Compound; Symmetry; System; Functional; Remark; net spin magnetic moment per cell [μ_B]; Highest spin magnetic moment among all atomic sites [μ_B]
Mg2Cd4SeTe5; Pmm2; neutral Cd vacancy (site 3 of 4), 24-atom cell; r²SCAN; doubtful: the moment doesn't fit the electron count, so bands are partly filled on this k-mesh; 1.216; 0.276
Ag2VAsO6; P-1, triclinic; lead-on-silver substitution (Pb_Ag) (3-fold site), 1 out of 8; mTASK; -; 1; 0.522
CuRhF6; P-31c, trigonal; neutral antisite rhodium on the copper sublattice (Rh_Cu), supercell of 48 atoms; r2SCAN+D3(BJ)-ATM; -; 10; 0.996
ZrO2; P42/nmc, tetragonal; rhenium-on-zirconium substitution (Re_Zr), 1 out of 16; r2SCAN+D3(BJ); -; 1; 0.579
ferroelectric LiNbO3; -; silicon-on-lithium substitution (Si_Li), doped with 25% silicon; LDA; doubtful: the moment doesn't fit the electron count, so bands are partly filled on this k-mesh; 2.269; 0.685
2H-YCuO2; P63/mmc, hexagonal; cobalt-on-copper substitution (Co_Cu), 1 out of 8; PBEsol; -; 2; 1.870
Rb2MgCdF6; Fm-3m, cubic; neutral fluorine-site vacancy (V_F), supercell of 30 atoms; PBEsol; doubtful; 0.376; 0.064
Mg6SSe5; C2/m, monoclinic; antimony-on-sulfur substitution (Sb_S), 1 out of 4; HLE17; -; 1.018; 0.293
D019 Ti3Al; -; strontium-on-titanium substitution (Sr_Ti), 1 out of 18; MS-B86bl; -; 2.018; 0.310
PdSO4; C2/c; As substituting for O (site 2 of 2), 1 in 32; r²SCAN; -; 1; 0.359
chalcopyrite AgAlTe2; -; mercury-on-silver substitution (Hg_Ag), 1 out of 8; rMS-RPBEl; doubtful; 0.500; 0.119
TiGe3O8; P2/m, monoclinic; neutral titanium-site vacancy (V_Ti), supercell of 48 atoms; PBEsol; doubtful: the moment doesn't fit the electron count, so bands are partly filled on this k-mesh; 2.666; 0.370